Within r2SCAN, NbCoNiZn (space group F4̄3m) is found to have a net spin moment of 0.50 μB/atom.

Within r2SCAN, La₈IrIn₂ (space group C2/m) is found to have a reflectance at a wavelength of 450 nm of 61 %, a reflectance at a wavelength of 550 nm of 60 %, a reflectance at a wavelength of 633 nm of 61 % and a reflectance at a wavelength of 650 nm of 61 %.